Computed values

[HSE06 ΔSCF on r²SCAN+rVV10 geometries] bare alpha-Al₂O₃ (0001), C atom (bonded to 3 H and C; 2.5 Å above the adsorbate-free surface's top heavy atom; one of 2 alike) of intact adsorbed AlEt3, coverage 0.73 per nm² (remark: its lab check passed, but had no case like this; at best metastable, as a reacted form is lower): core-level C 1s binding energy (from the vacuum level of the adsorbate-free surface, calibrated to one measured line) = 290.17 eV